## (110)-oriented Pb2CdSnTe4 surface (space group P4mm), film thickness 9.5 Å
HSE results
electron affinity: 3.9 eV

## (100)-oriented Cs3TaO4 surface (space group I-42m), film thickness 12.2 Å
HSE12s results
electron affinity: 1.3 eV

## (010)-oriented Rb2NaMnO4 surface (space group P2_1/m), film thickness 8.9 Å
GGA-PBEsol results
electron affinity: 2.7 eV

## BaAgBiTe3 (space group P21/m), (010) surface, 9.0 Å film
LDA results
electron affinity: 3.8 eV

## ordered W0.6Mo0.4S2 (space group Cm), 2D slab, 1 ML
LDA results
electron affinity: 4.2 eV

## MgPbSnSe3 (space group P3m1), (11-20) surface, 4.1 Å film
HISS results
electron affinity: 2.9 eV

## SbS2 (space group C2/m), 2D slab, 1 ML
rVV10 results
electron affinity: 3.6 eV

## (001)-oriented RuInO4 surface (space group P2/c), film thickness 10.4 Å
r²SCAN results
remark: not the ground state
electron affinity: 5.4 eV

## (11-20)-oriented SnGeSiO6 surface (space group P312), film thickness 4.8 Å
r²SCAN results
electron affinity: 5.8 eV

## ZrSn4S2Se8 (space group Cm), sheet, 1 layer
r2SCAN+D3(BJ) results
electron affinity: 5.6 eV

## CaGe2P2 (space group R-3m), sheet, 1 layer
TM results
electron affinity: 3.9 eV

## (010)-oriented KAuCdS2 surface (space group P2/c), film thickness 5.3 Å
r²SCAN results
electron affinity: 2.6 eV